BeCN2 (space group Cm, monoclinic) by r²SCAN+rVV10, Reuss's bound at 300 K → bulk modulus (Reuss bound) at 300 K calculated with r²SCAN 108 GPa
KLu2AuO4 (space group P-3m1, trigonal) by r²SCAN+rVV10, Reuss's bound at 300 K → bulk modulus (Reuss bound) at 300 K calculated with r²SCAN 107 GPa
ZrOTe (space group P4/nmm, tetragonal) by r²SCAN+rVV10, Reuss's bound at 300 K → bulk modulus (Reuss bound) at 300 K calculated with r²SCAN 34 GPa
LiVF3 (space group R32, rhombohedral) by r²SCAN+rVV10, Reuss's bound at 300 K → bulk modulus (Reuss bound) at 300 K calculated with r²SCAN 68 GPa